Calculated properties

Compound; System; Theory; Result
second transition state in the aqueous cleavage of the Si-Si bond of Si(OH)-Si across the dimer of a nine-atom cage cut from Si(100) and capped with H (a cluster model of silicon) by HF2⁻; "3 further explicit waters, etchant at 1 mol/L, associative path; at this point: Si-Si breaks"; ωB97M-V/SMD//B3LYP-D4; "Wiberg bond index of the Si–Si bond to the leaving group 0.26; charge of the central Si in Knizia's intrinsic atomic orbital scheme 1.03 e; IAO charge on the leaving Si -0.38 e"
the second intermediate in the aqueous cleavage of the Si-Si bond of Si(SiH3)F2-SiH3 (a cluster model of silicon) by HF; "6 further explicit waters, etchant at 1 mol/L, associative path; at this point: with the bond broken and a new group on the center"; ωB97M-V/SMD//B3LYP-D4; "Wiberg bond index of the Si–Si bond to the leaving group 0.07; charge of the central Si in Knizia's intrinsic atomic orbital scheme 1.64 e; IAO charge on the leaving Si -0.27 e"
the intermediate in the aqueous oxidation of the Si-Si bond of Si(SiH3)(PH2)(OH)-SiH3 (a cluster model of silicon with phosphorus) by HO2⁻; "3 further explicit waters, etchant at 1 mol/L, multistep oxidation; at this point: adduct"; ωB97M-V/SMD//B3LYP-D4; "Wiberg bond index of the Si–Si bond to the leaving group 0.91; charge of the central Si in Knizia's intrinsic atomic orbital scheme 0.86 e; IAO charge on the leaving Si 0.31 e"
first transition state in the aqueous oxidation of the Si-Si bond of Si(SiH3)F2-SiH3 (a cluster model of silicon) by H2O2 with NH3; "3 further explicit waters, etchant at 1 mol/L, its parts already together, multistep oxidation; at this point: Si-O forms and H transfer"; ωB97M-V/SMD//B3LYP-D4; "Wiberg bond index of the Si–Si bond to the leaving group 0.94; charge of the central Si in Knizia's intrinsic atomic orbital scheme 1.15 e; IAO charge on the leaving Si 0.34 e; Wiberg index of the developing Si···O bond 0.20"
the first intermediate in the aqueous cleavage of the Si-Si bond of SiH(OSiH3)(SiH3)-SiH3 (a cluster model of silicon's native oxide) by HF2⁻; "3 further explicit waters, etchant at 1 mol/L, associative path; at this point: adduct"; ωB97M-V/SMD//B3LYP-D4; "Wiberg bond index of the Si–Si bond to the leaving group 0.95; charge of the central Si in Knizia's intrinsic atomic orbital scheme 0.72 e; IAO charge on the leaving Si 0.33 e; Si-F Wiberg bond order (new bond) 0.32"
aqueous Si(GeH3)(SiH3)(OH)-SiH3; before any attack on the bond shown by the dash; ωB97M-V/SMD//B3LYP-D4; "Wiberg bond index of the Si–Si bond to the leaving group 0.97; charge of the central Si in Knizia's intrinsic atomic orbital scheme 0.56 e; IAO charge on the leaving Si 0.39 e; ε_HOMO -9.168 eV; LUMO eigenvalue (state may have diffuse character) 0.744 eV"
first transition state in the aqueous cleavage of the Si-Si bond of Si(OSiH3)(SiH3)(OH)-SiH3 (a cluster model of silicon with oxygen) by water; "3 further explicit waters, in pure water, associative path; at this point: Si-O forms and 2 H transfers"; ωB97M-V/SMD//B3LYP-D4; "Wiberg bond index of the Si–Si bond to the leaving group 0.90; charge of the central Si in Knizia's intrinsic atomic orbital scheme 1.11 e; IAO charge on the leaving Si 0.29 e; Wiberg index of the developing Si···O bond 0.48"
first transition state in the aqueous cleavage of the Si-Si bond of SiH2(OH)-SiH(SiH3)2 (a cluster model of silicon) by water; "3 further explicit waters, in pure water, direct path with no adduct; at this point: Si-O forms, Si-Si breaks and H transfer"; ωB97M-V/SMD//B3LYP-D4; "Wiberg bond index of the Si–Si bond to the leaving group 0.38; charge of the central Si in Knizia's intrinsic atomic orbital scheme 1.23 e; IAO charge on the leaving Si -0.34 e; Wiberg index of the developing Si···O bond 0.60"
second intermediate in the aqueous cleavage of the Si-Si bond of Si(OSiH3)(SiH3)2-SiH3 (a cluster model of silicon under its native oxide) by F⁻; "3 further explicit waters, etchant at 1 mol/L, associative path; at this point: with the bond broken and a new group on the center"; ωB97M-V/SMD//B3LYP-D4; "Wiberg bond index of the Si–Si bond to the leaving group 0.14; charge of the central Si in Knizia's intrinsic atomic orbital scheme 1.06 e; IAO charge on the leaving Si -0.24 e; Si-F Wiberg bond order (new bond) 0.55"
the first transition state in the aqueous cleavage of the Si-Si bond of SiF3-SiH3 (a cluster model of silicon) by water; "3 further explicit waters, in pure water, associative path; at this point: Si-O forms and H transfer"; ωB97M-V/SMD//B3LYP-D4; "Wiberg bond index of the Si–Si bond to the leaving group 0.91; charge of the central Si in Knizia's intrinsic atomic orbital scheme 1.67 e; IAO charge on the leaving Si 0.31 e; Wiberg index of the developing Si···O bond 0.23"
intermediate in the aqueous oxidation of the Si-Si bond of Si(SiH3)F2-SiH3 (a cluster model of silicon) by H2O2 with NH3; "3 further explicit waters, etchant at 1 mol/L, its parts already together, multistep oxidation; at this point: adduct"; ωB97M-V/SMD//B3LYP-D4; "Wiberg bond index of the Si–Si bond to the leaving group 0.89; charge of the central Si in Knizia's intrinsic atomic orbital scheme 1.19 e; IAO charge on the leaving Si 0.29 e; Si-O Wiberg bond order (new bond) 0.48"
intermediate in the aqueous cleavage of the Si-Si bond of SiHF-Si on an edge of a ten-atom cage cut from silicon and capped with H, as on a (100) face (a cluster model of silicon) by HF2⁻; "3 further explicit waters, etchant at 1 mol/L, associative path; at this point: adduct"; ωB97M-V/SMD//B3LYP-D4; "Wiberg bond index of the Si–Si bond to the leaving group 0.94; charge of the central Si in Knizia's intrinsic atomic orbital scheme 0.84 e; IAO charge on the leaving Si 0.00 e"
second transition state in the aqueous cleavage of the Si-Si bond of Si(SiH3)2(OH)-SiH3 (a cluster model of silicon) by HO2⁻ (keeping its O-O bond); "3 further explicit waters, etchant at 1 mol/L, associative path; at this point: Si-Si breaks"; ωB97M-V/SMD//B3LYP-D4; "Wiberg bond index of the Si–Si bond to the leaving group 0.06; charge of the central Si in Knizia's intrinsic atomic orbital scheme 1.02 e; IAO charge on the leaving Si -0.28 e"
first intermediate in the aqueous cleavage of the Si-Si bond of Si(SiH3)(SnH3)(OH)-SiH3 (a cluster model of SiGeSn) by OH⁻; "3 further explicit waters, etchant at 1 mol/L, associative path; at this point: adduct"; ωB97M-V/SMD//B3LYP-D4; "Wiberg bond index of the Si–Si bond to the leaving group 0.94; charge of the central Si in Knizia's intrinsic atomic orbital scheme 0.58 e; IAO charge on the leaving Si 0.35 e"
first intermediate in the aqueous cleavage of the Si-Si bond of SiH2(OH)-Si(SiH3)(GeH3)2 (a cluster model of SiGe) by HF2⁻; "3 further explicit waters, etchant at 1 mol/L, associative path; at this point: adduct"; ωB97M-V/SMD//B3LYP-D4; "Wiberg bond index of the Si–Si bond to the leaving group 0.90; charge of the central Si in Knizia's intrinsic atomic orbital scheme 0.95 e; IAO charge on the leaving Si -0.14 e; Si-F Wiberg bond order (new bond) 0.37"
the second transition state in the aqueous oxidation of the Si-Si bond of Si(OH)2-Si on an edge of a ten-atom cage cut from silicon and capped with H, as on a (100) face (a cluster model of silicon) by H2O2; "3 further explicit waters, etchant at 1 mol/L, multistep oxidation; at this point: Si-O forms, Si-Si breaks, O-O breaks and 2 H transfers"; ωB97M-V/SMD//B3LYP-D4; "Wiberg bond index of the Si–Si bond to the leaving group 0.65; charge of the central Si in Knizia's intrinsic atomic orbital scheme 1.28 e; IAO charge on the leaving Si -0.06 e"
intermediate in the aqueous oxidation of the Si-Si bond of Si(OH)2F-SiH3 (a cluster model of silicon) by HO2⁻; "3 further explicit waters, etchant at 1 mol/L, multistep oxidation; at this point: adduct"; ωB97M-V/SMD//B3LYP-D4; "Wiberg bond index of the Si–Si bond to the leaving group 0.84; charge of the central Si in Knizia's intrinsic atomic orbital scheme 1.57 e; IAO charge on the leaving Si 0.26 e"
first intermediate in the aqueous cleavage of the Si-Si bond of Si(AsH2)(SiH3)(OH)-SiH3 (a cluster model of silicon with arsenic) by HF2⁻; "3 further explicit waters, etchant at 1 mol/L, associative path; at this point: adduct"; ωB97M-V/SMD//B3LYP-D4; "Wiberg bond index of the Si–Si bond to the leaving group 0.93; charge of the central Si in Knizia's intrinsic atomic orbital scheme 0.88 e; IAO charge on the leaving Si 0.34 e; Si-F Wiberg bond order (new bond) 0.39"
first transition state in the aqueous oxidation of the Si-Si bond of Si(OH)2F-SiH3 (a cluster model of silicon) by peracetic acid; "3 further explicit waters, etchant at 1 mol/L, multistep oxidation; at this point: Si-O forms and 2 H transfers"; ωB97M-V/SMD//B3LYP-D4; "Wiberg bond index of the Si–Si bond to the leaving group 0.88; charge of the central Si in Knizia's intrinsic atomic orbital scheme 1.54 e; IAO charge on the leaving Si 0.28 e; Wiberg index of the developing Si···O bond 0.37"
second transition state in the aqueous oxidation of the Si-Si bond of SiH(GeH3)(SiH3)-SiH3 (a cluster model of SiGe) by HO2⁻; "3 further explicit waters, etchant at 1 mol/L, multistep oxidation; at this point: Si-O forms, Si-Si breaks and O-O breaks"; ωB97M-V/SMD//B3LYP-D4; "Wiberg bond index of the Si–Si bond to the leaving group 0.62; charge of the central Si in Knizia's intrinsic atomic orbital scheme -0.04 e; IAO charge on the leaving Si 0.73 e; Wiberg index of the developing Si···O bond 0.13"
first intermediate in the aqueous cleavage of the Si-Si bond of Si(OH)3-SiH3 (a cluster model of silicon) by OH⁻; "6 further explicit waters, etchant at 1 mol/L, associative path; at this point: adduct"; ωB97M-V/SMD//B3LYP-D4; "Wiberg bond index of the Si–Si bond to the leaving group 0.86; charge of the central Si in Knizia's intrinsic atomic orbital scheme 1.52 e; IAO charge on the leaving Si 0.24 e"
first transition state in the aqueous cleavage of the Si-Si bond of SiH2(SiH3)-SiH3 (a cluster model of silicon) by NH2O⁻; "3 further explicit waters, etchant at 1 mol/L, associative path; at this point: Si-O forms"; ωB97M-V/SMD//B3LYP-D4; "Wiberg bond index of the Si–Si bond to the leaving group 0.99; charge of the central Si in Knizia's intrinsic atomic orbital scheme 0.26 e; IAO charge on the leaving Si 0.38 e; Wiberg index of the developing Si···O bond 0.13"
second transition state in the aqueous oxidation of the Si-Si bond of SiF-Si under the dimer of a nine-atom cage cut from Si(100) and capped with H (a cluster model of silicon) by peracetic acid; "3 further explicit waters, etchant at 1 mol/L, multistep oxidation; at this point: Si-O forms, Si-Si breaks, O-O breaks and H transfer"; ωB97M-V/SMD//B3LYP-D4; "Wiberg bond index of the Si–Si bond to the leaving group 0.80; charge of the central Si in Knizia's intrinsic atomic orbital scheme 0.78 e; IAO charge on the leaving Si 0.15 e"
Si(OSiH₃)(SiH₃)₂–SiH₃ in an aqueous environment; reactant state, dash marks the bond to be attacked; ωB97M-V/SMD//B3LYP-D4; "Wiberg bond index of the Si–Si bond to the leaving group 0.96; charge of the central Si in Knizia's intrinsic atomic orbital scheme 0.50 e; IAO charge on the leaving Si 0.36 e; ε_HOMO -9.349 eV; LUMO eigenvalue (state may have diffuse character) 0.700 eV"
first transition state in the aqueous cleavage of the Si-Si bond of SiH2(OH)-Si(SiH3)3 (a cluster model of silicon) by HF; "3 further explicit waters, etchant at 1 mol/L, associative path; at this point: Si-F forms and 2 H transfers"; ωB97M-V/SMD//B3LYP-D4; "Wiberg bond index of the Si–Si bond to the leaving group 0.90; charge of the central Si in Knizia's intrinsic atomic orbital scheme 0.94 e; IAO charge on the leaving Si -0.24 e; Wiberg index of the developing Si···F bond 0.31"
first intermediate in the aqueous cleavage of the Si-Si bond of SiH(OH)-Si on an edge of a ten-atom cage cut from silicon and capped with H, as on a (100) face (a cluster model of silicon) by HF; "3 further explicit waters, etchant at 1 mol/L, associative path; at this point: adduct"; ωB97M-V/SMD//B3LYP-D4; "Wiberg bond index of the Si–Si bond to the leaving group 0.90; charge of the central Si in Knizia's intrinsic atomic orbital scheme 0.94 e; IAO charge on the leaving Si -0.04 e; Si-F Wiberg bond order (new bond) 0.35"
intermediate in the aqueous cleavage of the Si-Si bond of Si(AsH2)(SiH3)(OH)-SiH3 (a cluster model of silicon with arsenic) by F⁻; "3 further explicit waters, etchant at 1 mol/L, associative path; at this point: adduct"; ωB97M-V/SMD//B3LYP-D4; "Wiberg bond index of the Si–Si bond to the leaving group 0.93; charge of the central Si in Knizia's intrinsic atomic orbital scheme 0.87 e; IAO charge on the leaving Si 0.30 e; Si-F Wiberg bond order (new bond) 0.39"
the second transition state in the aqueous cleavage of the Si-Si bond of Si(SiH3)2(OH)-SiH3 (a cluster model of silicon) by OH⁻; "1 further explicit water, etchant at 1 mol/L, associative path; at this point: Si-Si breaks"; ωB97M-V/SMD//B3LYP-D4; "Wiberg bond index of the Si–Si bond to the leaving group 0.50; charge of the central Si in Knizia's intrinsic atomic orbital scheme 0.95 e; IAO charge on the leaving Si -0.03 e"
first intermediate in the aqueous cleavage of the Si-Si bond of SiH2(OH)-SiH(SiH3)2 (a cluster model of silicon) by F⁻; "3 further explicit waters, etchant at 1 mol/L, associative path; at this point: adduct"; ωB97M-V/SMD//B3LYP-D4; "Wiberg bond index of the Si–Si bond to the leaving group 0.91; charge of the central Si in Knizia's intrinsic atomic orbital scheme 0.96 e; IAO charge on the leaving Si -0.06 e; Si-F Wiberg bond order (new bond) 0.40"
fourth intermediate in the aqueous cleavage of the Si-Si bond of Si(NH2)3-SiH3 (a cluster model of silicon-rich nitride) by HF; "3 further explicit waters, etchant at 1 mol/L, associative path; at this point: adduct"; ωB97M-V/SMD//B3LYP-D4; "Wiberg bond index of the Si–Si bond to the leaving group 0.81; charge of the central Si in Knizia's intrinsic atomic orbital scheme 1.48 e; IAO charge on the leaving Si 0.20 e"
first transition state in the aqueous cleavage of the Si-Si bond of Si(SiH3)2(OH)-SiH3 (a cluster model of silicon) by HF with acetic acid; "3 further explicit waters, etchant at 1 mol/L, its parts already together, associative path; at this point: Si-F forms"; ωB97M-V/SMD//B3LYP-D4; "Wiberg bond index of the Si–Si bond to the leaving group 0.88; charge of the central Si in Knizia's intrinsic atomic orbital scheme 0.63 e; IAO charge on the leaving Si 0.26 e; Wiberg index of the developing Si···F bond 0.20"
second transition state in the aqueous cleavage of the Si-Si bond of SiH2F-SiH3 (a cluster model of silicon) by OH⁻; "3 further explicit waters, etchant at 1 mol/L, associative path; at this point: Si-Si breaks"; ωB97M-V/SMD//B3LYP-D4; "Wiberg bond index of the Si–Si bond to the leaving group 0.29; charge of the central Si in Knizia's intrinsic atomic orbital scheme 1.35 e; IAO charge on the leaving Si -0.22 e"